Simulation summary

With r2SCAN, we obtain for Rh2SiSb [Pmn21] a 4d-projected electron count per Rh site in the occupied bands of 8.4, a Rh 4d-band center vs. E_F (occupied states) of -3.08 eV, a 3p-projected electron count per Si site in the occupied bands of 2.6, a Si 3p-band center vs. E_F (occupied states) of -3.93 eV, a 5s-projected electron count per Sb site in the occupied bands of 1.5 and a Sb 5s-band center vs. E_F (occupied states) of -10.37 eV.

Calculations on NiCo2Sc5 [I4/mcm] with r2SCAN yield a magnitude of C_Q(Ni) of 1.92 MHz and a Ni NQR frequency ν_NQR (highest line) of 0.961 MHz.